Calculated properties

S in place of Si at the coincident-lattice interface between the Si-terminated (111) face of NiSi₂ and the O-terminated (0001) face of α-quartz SiO₂, solute coverage 1 atom per 0.88 nm², 7:4 coincidence cell, 19.1° rotation, SiO₂ strained 2.4% and 2.4% by r2SCAN meta-GGA (remark: not checked against measurements; an idealized interface, with no sites tried inside the SiO2; the partner has distorted; the conductor would break within itself first; the bare oxygen-rich face may have a lower form) -> surface segregation energy of a substitutional solute from bulk NiSi₂ onto the NiSi₂ fracture surface (< 0 when bound) -3.23 eV